transition-state theory on rev-vdW-DF2//r²SCAN+rVV10 gives the reaction O-H* + HfCp2Me2 → O-Hf(C5H5)2Me* + CH4 (HfCp2Me2 = bis(cyclopentadienyl)dimethylhafnium) on amorphous TiO2 with 4.1 OH per nm² (1.46 nm² cell, gas at 10 Pa) (remark: this method missed its lab check on sticking probabilities; one patch of a glass that a learned potential made) an Arrhenius activation energy for reaction from the adsorbed state (250 °C) of 0.18 eV, a common logarithm of the forward reaction rate coefficient (per second, from the adsorbed state) at 250 °C of 10.1, a log10 of the backward rate constant (s⁻¹) at 250 °C of -10.9 and a lg of the reactive collision probability at the surface at 250 °C of -0.6.

DFT-r2SCAN gives a Zn atom (bonded to 4 O at 1.95 to 2.06 Å) (the higher in coupling of 2 such) in a-In–Ga–Zn–O with cation ratio In:Ga:Zn = 2:1:3 (melt-quench model no. 1, without defects) (remark: such values missed their lab check; a learned potential made the glass) a ⁶⁷Zn C_Q of 26.7 MHz and an asymmetry parameter η of the electric field gradient tensor of 0.47.

RPBE-D3//r²SCAN+rVV10 gives H2O2 adsorbed on Si0.5Ge0.5(100)-(2×1), with one Cl on each dimer atom (coverage 0.82 per nm², intact) (remark: not checked against measurements; one random arrangement of the alloy; at best metastable, as a reacted form is lower in r2SCAN+rVV10) an electronic adsorption energy ΔE_ads, exothermic negative of -0.06 eV.

rev-vdW-DF2 gives the dissociation of adsorbed RhCl(CO)2 to adsorbed RhCl(CO) and CO on the Rh(111) surface with NH preadsorbed at a coverage of 6.0 nm⁻² (slab area 1.01 × 10⁻¹⁴ cm² per cell) (remark: this method missed its lab check on clean surfaces' barriers; the layer rearranges into a higher form than its reference, and a lower one may exist) an activation barrier relative to the adsorbed reactant of 0.40 eV, a transition-state energy relative to the gas-phase reactant of -2.74 eV and a ΔΔE_TS (covered − clean, each vs. gas phase) of 0.55 eV.

HISS + transition-state theory with r²SCAN prefactors gives interstitial hydrogen in amorphous gallium zinc oxide (Ga:Zn = 5:1) (remark: a learned potential made the glass; the activation energy is too high, to judge by measurements) a standard deviation among samples of the activation energy of the defect diffusivity D, charge +1, 100 to 400 °C of 0.34 eV.

DFT-r2SCAN gives Al substituting for Si at the Σ9 (221)[1-10] symmetric tilt grain boundary in fluorite CoSi2 (one solute atom per 1.27 nm²) (remark: not checked against measurements) a Rice-Wang strengthening energy per solute atom (positive = strengthening, negative = embrittling), solute in its most stable site on either fracture surface of 0.32 eV, a change in the Griffith work of interfacial separation due to the solute (most stable site on either fracture surface) of 0.04 J/m^2 and a free surface segregation energy E_seg (bulk CoSi2 substitutional reference, solute in its lowest-energy site on either fracture surface, exothermic negative) of -0.07 eV.

transition-state theory on optB88-vdW//r²SCAN+rVV10 (no better than guessing on published processes) predicts that the initial uptake of HfCl4 after the inhibitor trimethoxy(propyl)silane (100 Pa; a full layer wherever it stays) on bare Cu(111) versus amorphous Ta2O5 with 4.7 OH per nm² (precursor at 10 Pa) (remark: r2SCAN+rVV10 missed its lab check on sticking probabilities; first steps on ideal surfaces, not a film's selectivity; one patch of a glass that a learned potential made; the limits are for a further step that takes 1 s or no time; the slab has a lower form; this approach missed its lab check on selectivity; uptake on Ta2O5 may be too high) has a log10 uptake-rate ratio, Cu(111) over Ta2O5, at 150 °C (lower bound) of -8.1, a log10 uptake-rate ratio, Cu(111) over Ta2O5, at 250 °C (lower bound) of -9.6, an upper bound on log10 of the uptake-rate ratio, Cu(111) to Ta2O5, at 150 °C of 0.0 and an upper bound on log10 of the uptake-rate ratio, Cu(111) to Ta2O5, at 250 °C of 0.0.

r²SCAN+rVV10 predicts that H2 adsorbed on a full inhibitor layer of acetylacetone (enol) (bound by Hacac + OH* → C5H7O2* + H2O; 3.6 per nm²) on OH-terminated amorphous Al2O3 (7.2 OH nm⁻²) (1.11 nm² of surface per supercell) (remark: this method missed its lab check on layers' densities and losses; one patch of a glass that a learned potential made; the slab has a lower form) has an adsorption energy of the intact molecule, negative when bound of -0.14 eV.